DFT results

[HSE06 hybrid DFT] delafossite AgGaO2 (R-3m), +1.6% uniaxial strain along [0001], other dimensions held (remark: doubtful): harmonic mean of the directional hole effective masses = 0.707 m_0
[DFT-LDA] orthorhombic YWO4 (yttrium tungsten oxide) (Cmmm), -1.5% biaxial strain in the (010) plane: cell volume per atom = 12.3 Å3/atom
[DFT (PBEsol)] orthorhombic HfO2 (hafnium oxide) (Pbcn), -1.5% uniaxial strain along [001]: harmonic mean of the directional hole effective masses = 2.409 m_0, energy relative to the unstrained structure = 1.967 meV atom⁻¹, uniaxial tensile stress (negative in compression) = -3.240 GPa
[r2SCAN meta-GGA] Ni2AgS4 (P2/m): cell volume per atom = 17.1 Å3/atom
[PBEsol+D3] rhombohedral In2O3, +1.5% shear strain between [0001] and [1-100]: calculated minimum vertical band gap = 1.185 eV; vs expt.: unstrained In2O3 (bixbyite, Ia-3): band gap = 2.9 eV
[r2SCAN+D3(BJ)] trigonal S2Sc3Te (P-3m1): cell volume per atom = 22.3 Å3/atom
[r2SCAN meta-GGA] orthorhombic AgGePd2Si2Y3 (Amm2), +1% uniaxial strain along [100]: cell volume per atom = 19.4 Å3/atom
[HSE06 hybrid DFT] CaCoNiGe2 (I-4m2), -3% biaxial strain in the (001) plane: density of electronic states g(E) within roughly 0.2 eV on either side of the Fermi level = 0.367 states/eV per atom, spin polarization ratio near the Fermi energy = 12.48 %, largest single-site spin moment (m_max) = 1.538 μB
[SevenNet-0 (machine-learned potential)] hexagonal TaNiGe (tantalum nickel germanide) (P-62m): E_f = -0.41 eV per atom
[DFT (PBEsol)] Mn2PdAuSb2 (P-4m2): density of electronic states g(E) within roughly 0.2 eV on either side of the Fermi level = 0.227 states/eV per atom, spin polarization ratio near the Fermi energy = 45.81 %, largest single-site spin moment (m_max) = 3.955 μB
[SevenNet-0+D3(BJ) (machine-learned potential)] hexagonal NpI3 (neptunium iodide) (P6_3/m): VRH shear modulus G = 14.72 GPa, Hill-averaged Young's modulus = 37.13 GPa, elastic modulus C11 = 33.02 GPa, elastic modulus C12 = 13.46 GPa, elastic modulus C13 = 24.54 GPa, elastic modulus C33 = 65.64 GPa
[DFT-LDA] hexagonal NbSe (niobium selenide) (P-6m2), on the lattice of NbS: density of electronic states g(E) within roughly 0.2 eV on either side of the Fermi level = 0.566 states/eV per atom, mean magnitude of the group velocity on the Fermi surface = 5.664 10⁵ m/s